[HSE06] HfZr2Pt4Ge4 (Immm), at 8 GPa: volume = 16.4 Å³/atom
[PET-OMat-S (machine-learned potential)] Sc₂MnRu₃ (P-3m1, trigonal) (remark: without LO-TO splitting): highest zone-center phonon = 276 cm-1
[r2SCAN] MnFe₄Al₃ (P4/mmm, tetragonal), -1% strain applied along the [001] axis (remark: doubtful: it relaxed to a cell whose proportions differ from the given one's by over 8%): density of states within about 0.2 eV of the Fermi level = 0.684 states/eV per atom, spin polarisation near the Fermi level = -40.80 %, largest spin moment on one atom = 3.142 μB, orbital moment of the most magnetic element = 0.012 μB, energy relative to the unstrained cell = 1.329 meV/atom, uniaxial stress, positive in tension = 2.603 GPa
[PBEsol] Al₂Cr₂C₃ (C2/m, monoclinic): density of states within about 0.2 eV of the Fermi level = 0.487 states/eV per atom